Computed values

According to transition-state theory on optB88-vdW//r²SCAN+rVV10 (no better than guessing on published processes), the initial uptake of MoF6 with no inhibitor on bare Cu(111) versus amorphous Si$_{3}$N$_{4}$ with 4.3 NH$_{2}$ and 4.3 NH per nm² (precursor at 10 Pa) (remark: r2SCAN+rVV10 missed its lab check on sticking probabilities; first steps on ideal surfaces, not a film's selectivity; one patch of a glass that a learned potential made; the limits are for a further step that takes 1 s or no time; the slab has a lower form; this approach missed its lab check on selectivity) has a minimum log10 ratio of the uptake rate on Cu(111) to that on Si$_{3}$N$_{4}$ at 250 °C of -15.9, a minimum log10 ratio of the uptake rate on Cu(111) to that on Si$_{3}$N$_{4}$ at 400 °C of -14.3, a minimum log10 ratio of the uptake rate on Cu(111) to that on Si$_{3}$N$_{4}$ at 550 °C of -14.5, an upper limit of the common logarithm of the uptake rate on Cu(111) divided by that on Si$_{3}$N$_{4}$, 250 °C of -5.2, an upper limit of the common logarithm of the uptake rate on Cu(111) divided by that on Si$_{3}$N$_{4}$, 400 °C of -3.3 and an upper limit of the common logarithm of the uptake rate on Cu(111) divided by that on Si$_{3}$N$_{4}$, 550 °C of -2.3.